First-principles data

## GeSi3O8 in Immm, #71, Sb_Ge center, 1/4 substitution
DFT (PBEsol) results
remark: doubtful: it includes the strain energy of another functional's geometry
substitutional energy: 4.1 eV

## NiAs-type molybdenum mononitride
DFT (PBEsol) results
formation energy from the elements: -0.3 eV per atom
observed: MoN (phase not stated): formation enthalpy -70 kJ/mol

## Cd2HgSeTe2 in P3m1, #156
optB88-vdW results
theoretical band gap E_g: 0.0 eV

## Ti2CN(11-20) surface in R-3m, #166, 6.0 Å thin film
WC results
DOS near E_F (about ±0.2 eV): 0.568 states/eV per atom

## FeNiGeSi in P2_1, #4
SevenNet-0 (machine-learned potential) results
formation energy from the elements: -0.3 eV per atom

## B1 lead monosulfide(001) surface, 6.0 Å thin film
DFT-LDA results
remark: doubtful: it includes the strain energy of another functional's geometry
surface energy: 0.2 J/m²

## WMoN2 in P3m1, #156
DFT (PBE) results
DOS near E_F (about ±0.4 eV): 0.402 states/eV per atom

## Si in C2/m
DFT (PBEsol) results
theoretical lowest direct bandgap: 0.417 eV
observed: Si (phase not stated): smallest direct gap 3.4 eV (4 K)

## Bi3SbTe6 in Cm, #8, nanosheet, 2-layer
PBE0@PBE results
theoretical band gap E_g: 1.5 eV

## Cu2BrCl in Cm
DFT-LDA results
volume: 20 Å3/atom

## MgAgAs-type ScAuSn(110) surface, 11.5 Å thin film
DFT (PBE) results
surface energy: 1.3 J/m²

## Heusler TiCo2Mn in Fm-3m, #225
DFT (PBE) results
formation energy from the elements: -0.3 eV per atom

## Cs2LiGaH5F in Cm, #8
DFT-LDA results
average electron effective mass: 0.42 m0

## CdZn3O4 in Pm, #6
SevenNet-l3i5 (machine-learned potential) results
volume: 13 Å3/atom

## YPdGe(110) surface in F-43m, #216, 4.5 Å thin film
DFT (PBE) results
average nearest-neighbor distance: 2.606 Å
slab thickness d between the centres of the outermost atoms: 2.406 Å
closest atom–atom distance: 2.593 Å

## Ga2TeSe in P-6m2, #187, neutral Ga_Se center, 32-atom supercell, elemental reference states
PET-OMat-S+D3(BJ) (machine-learned potential) results
defect formation enthalpy ΔH_f: 2.5 eV

## D023 zirconium trialuminide, Hf_Zr center, x_Hf = 10%
RPBE results
DOS near E_F (about ±0.4 eV): 0.275 states/eV per atom

## Hg6SSe2Te3 in P3m1, neutral Se vacancy (site 2 of 2), 36-atom cell, from the pure elements
DFT (PBEsol) results
defect formation enthalpy ΔH_f: 1.4 eV

## Al4SiO8(001) surface in C2/m, #12, 7.4 Å thin film
DFT-LDA results
remark: doubtful: it includes the strain energy of another functional's geometry
surface energy: 2.3 J/m²

## Pb2STe(11-20) surface in R-3m, #166, 8.7 Å thin film
WC results
E_vac − E_CBM: 3.6 eV

## dicesium oxide (Cs2O) in R-3m, #166, (11-20)-oriented surface, 10.7 Å thin film
r2SCAN meta-GGA results
remark: doubtful: it includes the strain energy of another functional's geometry
surface energy: 0.2 J/m²

## alpha-tin(II) oxide in P4/nmm, #129, nanosheet, 1 monolayer
r2SCAN+D3(BJ) results
remark: doubtful: it includes the strain energy of another functional's geometry
formation energy from the elements: -1.3 eV per atom

## Mg2Br3Cl, nanosheet
r2SCAN meta-GGA results
average nearest-neighbor distance: 2.589 Å
z_max − z_min of the atomic positions: 3.865 Å
a-axis lattice constant: 3.761 Å
b-axis lattice constant: 6.462 Å
mean Cl–neighbor distance (2 nearest neighbors): 2.682 Å
mean Br–neighbor distance (2 nearest neighbors): 2.606 Å

## hafnium zirconate (HfZrO4) in Pmmn, #59
DFT (PBE) results
volume: 11 Å3/atom

## GeSiO4 in P2_1, #4
DFT-LDA results
remark: doubtful
orientationally averaged effective hole mass (harmonic average): 2.734 m0

## Co2NiSi6 in P-3m1, #164
SevenNet-0 (machine-learned potential) results
volume: 13 Å3/atom

## HfTiSi(001) surface in Cmcm, #63, 10.7 Å thin film
DFT (PBE) results
remark: doubtful: it includes the strain energy of another functional's geometry
surface energy: 1.5 J/m²

## GeSnO4 in Cmmm, #65, neutral Ge_Sn center, supercell size: 24 atoms
r2SCAN meta-GGA results
mean radial displacement of the defect's first coordination shell (positive outward): -0.103 Å
maximum host-atom displacement: 0.133 Å

## KInS2(11-20) surface in R-3m, #166, 7.8 Å thin film
HSE06@PBE results
theoretical lowest direct bandgap: 3.458 eV

## Mg3Se2S in Cmc2_1, #36
PET-MAD-S 1.6 (machine-learned potential) results
VRH shear modulus G: 17.82 GPa
Hill Young's modulus E_H: 47.85 GPa
highest Gamma-point phonon wavenumber of the calculated cell: 334.6 cm-1
excess enthalpy over a mechanical mixture of P63mc MgSe and P63mc MgS: 1.574 meV per atom
ν_VRH: 0.342
longitudinal wave velocity of the polycrystalline aggregate: 5.065 km/s

## cadmium(II) telluride (CdTe), (110)-oriented surface, 14.0 Å thin film
PW91 results
E_vac − E_CBM: 4.1 eV
observed: CdTe (zinc blende, F-43m): electron affinity 4.3 eV

## sillimanite (Al2SiO5) in Pnma, Cd substituting for Al (6-fold site), 1 in 8
DFT (PBE) results
remark: doubtful
total magnetization of the cell: 0.490 Bohr magnetons
maximum atom-resolved spin moment: 0.067 Bohr magnetons